When the gas-phase dissociative ionization e⁻ + AcOMe → CH3C(O)OCH2⁺ + H + 2 e⁻ (parent molecule: methyl acetate) is calculated with CCSD(T)//ωB97X-D3(BJ), the thermodynamic threshold energy at 0 K is 11.36 eV.
We ran B2GP-PLYP-D3(BJ)//ωB97X-D3(BJ) on the reaction Se(SH)2(g) + e⁻ → Se(SH)⁺(g) + SH(g) + 2e⁻ (remark: not checked against measurements; a ground state's spin is unsure) and found that its thermodynamic threshold energy at 0 K is 11.13 eV.
When dissociative electron capture by gaseous GeCl(OH) to give Ge(OH)⁻ and atomic chlorine is calculated with PBE0-D3(BJ)//ωB97X-D3(BJ) (remark: not checked against measurements), the thermodynamic threshold energy at 0 K is 3.62 eV.
When the gas-phase dissociative electron attachment e⁻ + Ge(allyl)Cl3 → Ge(allyl)Cl2⁻ + Cl is calculated with ωB97M-V//ωB97X-D3(BJ) (remark: not checked against measurements), the thermodynamic threshold energy at 0 K is 0.88 eV.
When dissociative electron capture by gaseous WOBr to give WBr⁻ and atomic oxygen is calculated with ωB97M-V//ωB97X-D3(BJ) (remark: not checked against measurements; a ground state's spin is unsure), the thermodynamic threshold energy at 0 K is 5.69 eV.
When the gas-phase dissociative ionization e⁻ + 1,4-C6H4F2 → C6H4F (SMILES Fc1cc[c]cc1) + F⁺ + 2 e⁻ (parent molecule: 1,4-difluorobenzene) is calculated with ωB97M-V//ωB97X-D3(BJ), the thermodynamic threshold energy at 0 K is 22.93 eV.
When the gas-phase dissociative ionization e⁻ + BMe(OtBu) → BMe⁺ + OtBu + 2 e⁻ is calculated with r²SCAN-D4//ωB97X-D3(BJ) (remark: not checked against measurements), the thermodynamic threshold energy at 0 K is 13.31 eV.
When the gas-phase dissociative ionization e⁻ + InMe(iPr) → In(iPr)⁺ + CH3 + 2 e⁻ is calculated with B2GP-PLYP-D3(BJ)//ωB97X-D3(BJ) (remark: not checked against measurements), the thermodynamic threshold energy at 0 K is 7.62 eV.
We ran r²SCAN-D4//ωB97X-D3(BJ) on the capture of a free electron by vapor-phase Pt(CO)2(PH3) with dissociation to Pt(CO)2⁻ + PH3 (remark: not checked against measurements) and found that its thermodynamic threshold energy at 0 K is -0.15 eV.
We ran ωB97M-V//ωB97X-D3(BJ) on the gas-phase dissociative electron attachment e⁻ + CF3CF=CHF → CHF=CF + CF3⁻ (parent molecule: (Z)-1,2,3,3,3-pentafluoropropene) (remark: not checked against measurements) and found that its thermodynamic threshold energy at 0 K is 2.94 eV.
We ran PBE0-D3(BJ)//ωB97X-D3(BJ) on the gas-phase dissociative electron attachment e⁻ + NEt3 → CH3CHN(CH2CH3)2 + H⁻ (parent molecule: triethylamine) (remark: not checked against measurements) and found that its thermodynamic threshold energy at 0 K is 3.03 eV.
We ran CCSD(T)//ωB97X-D3(BJ) on the reaction HfOI(g) + e⁻ → HfI⁺(g) + O⁻(g) + e⁻ (remark: not checked against measurements) and found that its thermodynamic threshold energy at 0 K is 13.09 eV.
When the gas-phase electron-impact dissociative ionization MoSF4 + e⁻ → S⁺ + MoF4 + 2e⁻ is calculated with PBE0-D3(BJ)//ωB97X-D3(BJ) (remark: not checked against measurements), the thermodynamic threshold energy at 0 K is 14.04 eV.
We ran B2GP-PLYP-D3(BJ)//ωB97X-D3(BJ) on the gas-phase electron-impact dissociative ionization InOF + e⁻ → F⁺ + InO + 2e⁻ (remark: not checked against measurements) and found that its thermodynamic threshold energy at 0 K is 21.42 eV.
We ran PBE0-D3(BJ)//ωB97X-D3(BJ) on the gas-phase dissociative ionization e⁻ + BMe2(OiPr) → BMe(OiPr)⁺ + CH3 + 2 e⁻ (remark: not checked against measurements) and found that its thermodynamic threshold energy at 0 K is 9.73 eV.
When the gas-phase dissociative electron attachment e⁻ + SiCl3(acac) → SiCl2(acac)⁻ (rearranged) + Cl (acac: acetylacetonato) is calculated with PBE0-D3(BJ)//ωB97X-D3(BJ) (remark: not checked against measurements), the thermodynamic threshold energy at 0 K is 1.81 eV.
When the gas-phase dissociative ionization e⁻ + Ga(allyl)2 → Ga(allyl) + allyl⁺ + 2 e⁻ is calculated with CCSD(T)//ωB97X-D3(BJ) (remark: not checked against measurements), the thermodynamic threshold energy at 0 K is 8.73 eV.
When the gas-phase ion-pair formation e⁻ + Rh(hfac)(CO) → Rh(CO)⁺ + hfac⁻ + e⁻ (hfac: hexafluoroacetylacetonato) is calculated with ωB97M-V//ωB97X-D3(BJ) (remark: not checked against measurements), the thermodynamic threshold energy at 0 K is 7.26 eV.
When dissociative ionization of gas-phase SnBrI3 by electron impact to give SnI3⁺ + Br + 2e⁻ is calculated with CCSD(T)//ωB97X-D3(BJ) (remark: not checked against measurements), the thermodynamic threshold energy at 0 K is 10.51 eV.
We ran B2GP-PLYP-D3(BJ)//ωB97X-D3(BJ) on the gas-phase dissociative ionization e⁻ + Ru(CO)3(CNMe) → Ru(CO)2(CNMe)⁺ + CO + 2 e⁻ (CNMe: methyl isocyanide) (remark: not checked against measurements) and found that its thermodynamic threshold energy at 0 K is 8.73 eV.
We ran r²SCAN-D4//ωB97X-D3(BJ) on the gas-phase ion-pair formation e⁻ + InHEt2 → InHEt⁺ + C2H5⁻ + e⁻ (remark: not checked against measurements) and found that its thermodynamic threshold energy at 0 K is 8.81 eV.
When the gas-phase dissociative ionization e⁻ + AlH2(NiPr2) → AlH2 + NiPr2⁺ (rearranged) + 2 e⁻ is calculated with r²SCAN-D4//ωB97X-D3(BJ) (remark: not checked against measurements), the thermodynamic threshold energy at 0 K is 8.94 eV.
When the gas-phase dissociative electron attachment e⁻ + Hf(NMe2)(OH) → Hf(OH)⁻ + NMe2 is calculated with CCSD(T)//ωB97X-D3(BJ) (remark: not checked against measurements), the thermodynamic threshold energy at 0 K is 4.03 eV.
We ran PBE0-D3(BJ)//ωB97X-D3(BJ) on dissociative electron capture by gaseous NiCl(NH2) to give Ni(NH2)⁻ and atomic chlorine (remark: not checked against measurements; a ground state's spin is unsure) and found that its thermodynamic threshold energy at 0 K is 3.49 eV.
When the gas-phase dissociative ionization e⁻ + acnac → CH3CCHC(O)CH3 + NMe⁺ (rearranged) + 2 e⁻ (parent molecule: the neutral radical of the 4-methylamino-3-penten-2-onato ligand) is calculated with ωB97M-V//ωB97X-D3(BJ) (remark: not checked against measurements), the thermodynamic threshold energy at 0 K is 11.64 eV.
When the gas-phase dissociative electron attachment e⁻ + RuCp(SiH3)(CO)2 → Ru(SiH3)(CO)2 + Cp⁻ is calculated with PBE0-D3(BJ)//ωB97X-D3(BJ) (remark: not checked against measurements), the thermodynamic threshold energy at 0 K is 2.81 eV.
We ran B2GP-PLYP-D3(BJ)//ωB97X-D3(BJ) on the gas-phase ion-pair formation e⁻ + SeO2Br2 → SeOBr2⁺ + O⁻ + e⁻ (remark: not checked against measurements) and found that its thermodynamic threshold energy at 0 K is 11.41 eV.
When the reaction MoOCl(g) + e⁻ → MoO⁺(g) + Cl⁻(g) + e⁻ is calculated with CCSD(T)//ωB97X-D3(BJ) (remark: not checked against measurements; some of this molecule's thresholds have a large triples correction; a ground state's spin is unsure), the thermodynamic threshold energy at 0 K is 8.64 eV.
When the gas-phase dissociative ionization e⁻ + CoCl2(NCMe) → CoCl(NCMe)⁺ + Cl + 2 e⁻ (NCMe: acetonitrile) is calculated with PBE0-D3(BJ)//ωB97X-D3(BJ) (remark: not checked against measurements), the thermodynamic threshold energy at 0 K is 10.54 eV.
When the gas-phase dissociative electron attachment e⁻ + Ge(NMe2)4 → Ge(NMe2)3⁻ + NMe2 is calculated with PBE0-D3(BJ)//ωB97X-D3(BJ) (remark: not checked against measurements), the thermodynamic threshold energy at 0 K is 1.21 eV.
When the gas-phase dissociative electron attachment e⁻ + ZnMeBr → ZnBr⁻ + CH3 is calculated with PBE0-D3(BJ)//ωB97X-D3(BJ) (remark: not checked against measurements), the thermodynamic threshold energy at 0 K is 0.90 eV.
When the reaction Cu(CO)2(g) + e⁻ → Cu(CO)⁺(g) + CO(g) + 2e⁻ is calculated with ωB97M-V//ωB97X-D3(BJ) (remark: not checked against measurements), the thermodynamic threshold energy at 0 K is 7.43 eV.